RbMgAs (P4/nmm) by BLYP (remark: doubtful) -> harmonic average of the effective mass of holes over crystal directions 0.657 m₀
CsRbLi3I5 (Cm) by DFT (r2SCAN) -> harmonic average of the effective mass of holes over crystal directions 1.029 m₀, G_Hill 6.54 GPa, aggregate Young's modulus Y (VRH) 16.68 GPa, highest zone-center phonon frequency of the computed cell 302.6 cm⁻¹, ΔH_mix relative to Cs2Li3I5 (C2/m) and Rb2Li3I5 (C2/m) 1.180 meV atom⁻¹, Poisson's ratio (Hill) 0.275
monoclinic SnBa2F8 (No. 12) by r2SCAN+D3(BJ)-ATM (remark: doubtful) -> harmonic average of the effective mass of holes over crystal directions 2.771 m₀
Hf3S5Se (Cm) by DFT (LDA) -> harmonic average of the effective mass of holes over crystal directions 0.305 m₀
tetragonal PtSr3O4 (No. 139) by DFT (r2SCAN) (remark: doubtful) -> harmonic average of the effective mass of holes over crystal directions 2.255 m₀
hexagonal AuScO2 (No. 194), under biaxial strain of +1% in the (0001) plane by DFT (PBEsol) -> harmonic average of the effective mass of holes over crystal directions 0.638 m₀, strain energy Es 1.628 meV atom⁻¹, avg. in-plane stress (+ = tension) 2.067 GPa
CsLiSnF6 (P312) by DFT (r2SCAN) (remark: doubtful) -> harmonic average of the effective mass of holes over crystal directions 2.932 m₀
monoclinic PtPdSr2H8 (No. 12) by DFT (PBEsol) -> harmonic average of the effective mass of holes over crystal directions 0.544 m₀, G_Hill 19.06 GPa, aggregate Young's modulus Y (VRH) 49.62 GPa, highest zone-center phonon frequency of the computed cell 2088 cm⁻¹, ΔH_mix relative to SrPtH4 (Immm) and SrPdH4 (Immm) 0.141 meV atom⁻¹, Poisson's ratio (Hill) 0.302
NaLi3Zn2Ge2Se8 (P1) by DFT (r2SCAN) -> harmonic average of the effective mass of holes over crystal directions 0.611 m₀, G_Hill 15.23 GPa, aggregate Young's modulus Y (VRH) 40.05 GPa, highest zone-center phonon frequency of the computed cell 347.8 cm⁻¹, Poisson's ratio (Hill) 0.315, longitudinal wave velocity of the polycrystalline aggregate 3.731 km s⁻¹
orthorhombic Ca3GeS4 (No. 25) by DFT (r2SCAN) -> harmonic average of the effective mass of holes over crystal directions 0.678 m₀
monoclinic Al3Zn3Sb2AsSe3 (No. 8) by DFT (r2SCAN) -> harmonic average of the effective mass of holes over crystal directions 0.264 m₀, ΔH_mix relative to ZnAlAsSe (R3m) and ZnAlSbSe (R3m) 1.738 meV atom⁻¹
monoclinic ordered Hg0.25Zn0.75S0.25Se0.75 (No. 8) by DFT (PBEsol) -> harmonic average of the effective mass of holes over crystal directions 0.166 m₀, G_Hill 25.04 GPa, aggregate Young's modulus Y (VRH) 66.43 GPa, Poisson's ratio (Hill) 0.327, longitudinal wave velocity of the polycrystalline aggregate 4.018 km s⁻¹